Simulation summary

formula  system  functional  effective coordination number of Ce  average bond length of Ce [Å]  effective coordination number of Hf  average bond length of Hf [Å]  effective coordination number of O  average bond length of O [Å]
antipolar orthorhombic (Pbca) HfO2 doped with 12.5 cat.% Ce  polar-phase (111) in-plane lattice, ε∥ = +2%, this phase in its lowest-energy epitaxial orientation, single quasirandom Hf28Ce4O64 supercell  r2SCAN+rVV10  6.8  2.282  6.8  2.154  3.4  2.164